First-principles data

1. amorphous Si3N4 functionalized with NH2 (4.3/nm²) and NH (4.3/nm²), etch step (*N)2SiF2 + HF(g) + H2O(g) → (*N)SiF3 + *NH + H2O(g) (HF breaking the Si-N back bond, with H2O as the proton's relay; once the site has reacted with 1 HF), reacting Si: initial d(Si-F) = 1.59, 1.61 Å, d(Si-N) = 1.73, 1.75 Å, 1.73 Å bond broken, 1.16 nm² supercell: transition-state theory on RPBE//r2SCAN+rVV10 (remark: r2SCAN+rVV10 missed its lab check on barriers; its edge-sharing tetrahedra may be unusually reactive; one patch of a glass that a learned potential made; one site of one small amorphous model; the surface is metastable, as it has a lower form) log10 of the rate constant of crossing the barrier in s⁻¹ (from the adsorbed state, 25 °C) -15.5, log10 of the rate constant of crossing the barrier in s⁻¹ (from the adsorbed state, 250 °C) -4.0, log10 of the rate constant of crossing the barrier in s⁻¹ (from the adsorbed state, 600 °C) 2.1
2. formation of H⁺ and RuH2 by cleavage of the rearranged molecular ion RuH3⁺ in the gas phase: ωB97M-V//ωB97X-D3(BJ) (remark: not checked against measurements) dissociation energy at 0 K 8.29 eV